Simulation summary

compound & system & functional & remark & adsorption free energy in the harmonic approximation at 200 °C and 10 Pa [eV] & adsorption free energy in the harmonic approximation at 300 °C and 10 Pa [eV] & adsorption free energy in the harmonic approximation at 400 °C and 10 Pa [eV] \\
\hline
Br atom adsorbed on the Al-terminated Al₃Ta(110) surface & - & optB88-vdW//rev-vdW-DF2 & the same calculation in rev-vdW-DF2 missed its lab check on binding energies & -2.46 & -2.26 & -2.06 \\
BH2OC(CH3)(CHC(CH3)(O)) adsorbed on Ir(111) & - & rev-vdW-DF2 & this method missed its lab check on binding energies; some starts fell apart, so it may be short-lived & -0.72 & -0.42 & -0.12 \\
C₂H₂ adsorbate on the Si termination of hexagonal MoSi₂(101̄1) & - & rev-vdW-DF2 & this method missed its lab check on binding energies & -1.43 & -1.16 & -0.90 \\
cyclopentadiene on the Mo(111) surface & - & optB88-vdW//rev-vdW-DF2 & the same calculation in rev-vdW-DF2 missed its lab check on binding energies & -0.91 & -0.63 & -0.36 \\
CH₃N(CH₃)CHCH₂* on NiSi(010) (Ni/Si termination, cell with b < a < c) & - & optB88-vdW//rev-vdW-DF2 & the same calculation in rev-vdW-DF2 missed its lab check on binding energies & -0.51 & -0.20 & 0.11 \\
RuOF₃ on Ru(0001) & - & rev-vdW-DF2 & this method missed its lab check on binding energies & -3.05 & -2.75 & -2.46 \\
MoF4 adsorbed on Si-terminated Mo5Si3(110) & - & RPBE//rev-vdW-DF2 & the same calculation in rev-vdW-DF2 missed its lab check on binding energies & 0.29 & 0.60 & 0.90 \\
NH3 adsorbed on Si-terminated MnP-type RhSi(011) (axes b < a < c) & - & optB88-vdW//rev-vdW-DF2 & the same calculation in rev-vdW-DF2 missed its lab check on binding energies & 0.01 & 0.23 & 0.45 \\
CH₃CCH on Co/Si-terminated CoSi₂(110) & - & r²SCAN+rVV10//rev-vdW-DF2 & the same calculation in rev-vdW-DF2 missed its lab check on binding energies & -1.50 & -1.22 & -0.95 \\
Ni(tmeda)Cl2 adsorbed on Ni-terminated δ-Ni2Si(100) (axes b < a < c) & tmeda: tetramethylethylenediamine & rev-vdW-DF2 & this method missed its lab check on binding energies & -1.19 & -0.92 & -0.64 \\
Al(hfac)(CH3)2 adsorbed on Rh(211) & hfac: hexafluoroacetylacetonate & optB88-vdW//rev-vdW-DF2 & the same calculation in rev-vdW-DF2 missed its lab check on binding energies; some starts fell apart, so it may be short-lived & -1.09 & -0.77 & -0.45 \\
adsorbed SiH₃OCH(CH₂N(CH₃)₂)(CH₃) on the (111) surface of copper & - & rev-vdW-DF2 & this method missed its lab check on binding energies; some starts fell apart, so it may be short-lived & 0.61 & 0.86 & 1.10 \\